| Crystal | Symmetry | Case | Method | Remark | Result |
|---|---|---|---|---|---|
| gas-phase reaction RuCp(dmpd) → Ru(dmpd) + Cp | - | dmpd: 2,4-dimethylpentadienyl | CCSD(T)//PBE0-D3(BJ) | not checked against measurements | bond dissociation enthalpy at 298 K 554.1 kJ/mol |
| amorphous Ga-Zn-O with Ga:Zn = 5:1 | - | O atom (bonded to 3 Ga; 3.54 Å from the defect) at an O vacancy (charge 0; the missing O was bonded to 3 Ga; nearest metals Ga at 1.4 Å, Ga at 1.5 Å, Ga at 2.1 Å, Ga at 3.2 Å and Ga at 3.3 Å) | LAK on r²SCAN geometries | such values missed their lab check; a learned potential made the glass | quadrupole coupling C_Q of ¹⁷O 4.10 MHz |
| tetragonal P42/nmc HfO2 with Ce substituting 12.5% of the cations | - | σ = 0, single SQS configuration, Hf28Ce4O64 | HSE06 on r²SCAN+rVV10 geometries | not checked against measurements; the tetragonal cell is distorted, and is tetragonal only on average | calculated band gap (counting any defect levels) 3.81 eV |
| stacking fault on (1 1 0) with displacement vector 1/4[1 -1 1] in C11b WSi2 | - | - | RPBE | not checked against measurements | stacking fault energy 0.467 J/m² |
| InGaZnO4 (amorphous, low density, 5.53 g/cm³) | - | O atom (bonded to 2 Ga and 1 Zn; 2.72 Å from the defect) at interstitial H (charge +1; as a hydroxyl; nearest metals Zn at 2.5 Å, Ga at 2.7 Å, In at 2.8 Å, Zn at 2.9 Å and Zn at 3.0 Å) | LAK on r²SCAN geometries | such values missed their lab check; a learned potential made the glass | quadrupole coupling C_Q of ¹⁷O 5.18 MHz |
| the gas-phase reaction Hf(NMe2)(OMe)3 → HfH(OMe)3 + MeN=CH2 | - | - | PBE0-D3(BJ) | not checked against measurements; the saddle lies below the separated products | activation enthalpy at 298 K (one step) 179.2 kJ/mol; activation entropy at 298 K and 1 bar (one step) -22 J/(mol K) |
| hydrolysis of the In–N bond in the InN cluster model In(OH)F(H2O)-NHIn(OH)2(H2O) by H2O in aqueous solution | - | 3 extra explicit H2O, pure water, hydrolysis reaction | PBE0-D3(BJ)/SMD//B3LYP-D4 | this method missed its lab check; the change with temperature is unreliable; the metal has fewer neighbors than in many solids, so may react far more easily than its film; the metal may hold too few waters; ωB97M-V's barriers on metals are below measured ones; forms with a further bridge, which can be much lower, were left out | log10 of the Eyring rate per bond in s⁻¹ (80 °C, in pure water) 3.4; log10 of the Eyring rate per bond in s⁻¹ (160 °C, in pure water) 5.2 |
| one Hf atom on defect-free freestanding single-layer 1T-ZrS2 | - | at its adsorption site | r²SCAN+rVV10 | this method missed its lab check | distance from the sheet's mid-plane 2.44 Å |
| asymmetric 24.7° tilt grain boundary about [110], (-6 6 5)/(-7 7 1) in bcc Mo | - | - | r²SCAN + Landauer transport | this method missed its lab check | specific resistance 0.885 fΩ m²; mean electron reflection probability (incident from the (-6 6 5) grain) 51.9 %; mean electron reflection probability (incident from the (-7 7 1) grain) 50.7 %; Landauer conductance per area 0.5793 ×10¹⁵ S/m² |
| the reaction cyclo[CCH(O)CH2CH2CHCHCH2CH2]* → cyclo[CCH(O)CH2CH2CCHCH2CH2]* + H* on Ir(111) | - | - | harmonic transition-state theory on rev-vdW-DF2 | this method missed its lab check on barriers | log10 of the forward rate constant in s⁻¹ (200 °C) 13.0; log10 of the forward rate constant in s⁻¹ (300 °C) 13.1; log10 of the forward rate constant in s⁻¹ (400 °C) 13.1; log10 of the backward rate constant in s⁻¹ (300 °C, per site at unit coverages) 7.3 |
| α-cristobalite SiO2(101) with a single-silanol density of 4.9 nm⁻² | - | band of the O-H stretch of weakly hydrogen-bonded OH bonded to Si (one mode per cell) at the reacting site before the step O-HfCl3* + H2S → O-HfCl2(SH)* + HCl (earlier: HfCl4 binds at O-H and loses Cl as HCl), 1.6 nm² supercell | PBEsol | such values missed their lab check in r2SCAN+rVV10 | harmonic wavenumber 3441 cm-1 |
| interstitial hydrogen near the interface between amorphous Al2O3 and the underlying amorphous InGa3Zn2O8 | - | amorphous InGa3Zn2O8 layer, 0.9 Å away from interface 1, bonded to 1 oxygen when the charge is +1, and to 1 gallium and 1 zinc when it is -1, Fermi level at the top of the valence band of amorphous InGa3Zn2O8, with respect to H2 molecules | HISS | one site in one model; not checked against measurements | formation energy (charge +1) -4.10 eV |
| amorphous In-Zn-O with In:Zn = 1:3 | - | O atom (bonded to 2 In and 1 Zn; to 3 In and 1 Zn without the defect; 2.44 Å from the defect) at an O vacancy holding one H (charge +1; as H on metal; the missing O was bonded to 2 In and 1 Zn; nearest metals Zn at 1.8 Å, In at 2.1 Å, Zn at 2.7 Å, In at 2.7 Å and Zn at 2.9 Å) | r2SCAN | not checked against measurements; a learned potential made the glass; includes a lasting rearrangement of the glass; without the cell's charged background, about 0.2 eV higher per unit of positive charge; with the core hole its sign may differ | initial-state O 1s binding-energy shift (relative to its element's mean in the defect-free film) -0.64 eV; initial-state O 1s binding-energy shift (relative to the same atom without the defect) -0.38 eV |
| gas-phase reaction SiMe(OH)3 → SiMe(OH)2 + OH | - | - | ωB97M(2)//PBE0-D3(BJ) | not checked against measurements | bond dissociation enthalpy at 298 K 569.8 kJ/mol |
| AlN(0001) with 0.75 ML NH2 and 0.25 ML NH3 together capping every top Al atom | - | surface N atom (bonded to 2 H and Al, and to Al of the adsorbate; accepting an H bond from N, donating 2 H bonds to N; 0.1 Å above the adsorbate-free surface's top heavy atom) beside intact adsorbed AlMe2Cl, surface coverage 1.00 nm⁻² | r²SCAN on r²SCAN+rVV10 geometries | the slab has an unscreened polarization field | Bader charge of N (ground state) -1.78 e; Bader charge of N (with the core hole, counting its charge) -1.51 e |
| gaseous Re(OH)3 | - | name: trihydroxorhenium | ωB97M-V//ωB97X-D3(BJ) | not checked against measurements | vertical ionization energy 7.83 eV; vertical electron affinity 0.30 eV; adiabatic electron affinity 0.60 eV; anion vertical detachment energy 1.68 eV |
| the reaction HMe-amd* → Me-amd* + H* on Al/Ni-terminated NiAl(110) | - | HMe-amd: N,N'-dimethylacetamidine, Me-amd: N,N'-dimethylacetamidinate | optB88-vdW//rev-vdW-DF2 | not checked against measurements | reaction energy (each species adsorbed separately) -0.39 eV |
| gas-phase dissociative electron attachment e⁻ + SiH2(OMe) → SiH(OMe)⁻ + H | - | - | ωB97M-V//ωB97X-D3(BJ) | not checked against measurements | thermochemical threshold energy at 0 K 1.90 eV |
| tetragonal P42/nmc ZrO2 with Ge substituting 25% of the cations | - | σ = 0, single SQS configuration, Zr24Ge8O64 | LDA | not checked against measurements; the tetragonal cell is distorted, and is tetragonal only on average | shortest edge of the pseudocubic cell 4.962 Å; middle edge of the pseudocubic cell 5.000 Å; longest edge of the pseudocubic cell 5.175 Å |
| interstitial O in amorphous In-Ga-Zn oxide (In:Ga:Zn = 2:1:2) | - | at a site where it rests at charge 0 as a peroxide ion, with O bonded to Zn at 1.94 Å, Zn at 1.95 Å, and O bonded to Ga at 1.90 Å, Zn at 2.10 Å | HISS | a learned potential made the glass; not checked against measurements, and a related check on crystals missed; one site in one model | transition level below conduction band (0/-2) 1.12 eV; transition level above valence band (0/-2) 2.05 eV |
| the gas-phase dissociation COI2⁻ → CI2 + O⁻ | - | - | ωB97M-V//ωB97X-D3(BJ) | not checked against measurements | dissociation energy at 0 K 8.42 eV |
| gaseous RhCl2Br | - | name: bromodichlororhodium | CCSD(T)//ωB97X-D3(BJ) | not checked against measurements; a ground state's spin is unsure | vertical ionization energy 9.77 eV; adiabatic ionization energy 9.71 eV; adiabatic electron affinity 4.11 eV |
| β-Si3N4 | P63/m | hydrogen at an interstitial site (H_i), total magnetization (μB): 1 for q = 0, 0 for q = -1, metastable minimum for q = -1 | HISS | one charge is never the lowest (negative U); one vibration describes it poorly; such values missed their lab check | Huang Rhys factor (charge 0, from the geometry of charge -1) 41; effective phonon energy (charge 0, along the 0/-1 configuration coordinate) 56 meV; Huang Rhys factor (charge -1, from the geometry of charge 0) 16; effective phonon energy (charge -1, along the 0/-1 configuration coordinate) 99 meV; emission width at 0 K (electron capture at charge 0) 0.45 eV; emission width at 0 K (hole capture at charge -1) 0.68 eV |
| polar orthorhombic (Pca21) HfO2 with La on 18.8% of the cation sites and compensating vacancies on 4.69% of the O sites | - | σ = 0, single SQS configuration, Hf26La6O61 | r²SCAN+rVV10 | not checked against measurements; the polar phase is strongly distorted | mean optical permittivity 4.63 |